Computed values

a-HfO2 slab with 6.7 surface OH per nm², reaction O-H* + Hf(NMe2)4 → O-Hf(NMe2)3* + HNMe2 (Hf(NMe2)4 = tetrakis(dimethylamido)hafnium) at a full inhibitor layer of 1-hexyne (bound by BuCCH + OH* → C6H9* + H2O; 5.0 per nm²), less one molecule per cell,, 1.19 nm² surface unit cell
functional: ωB97M-V//r2SCAN+rVV10
remark: not checked against measurements; a surface atom is drawn up, over an unknown barrier; an unconfirmed saddle; one patch of a glass that a learned potential made
ETS relative to the separated reactants: 0.63 eV
activation barrier from the adsorbed state: 1.63 eV
ETS(inhibited) − ETS(uninhibited), each at its best site: 2.75 eV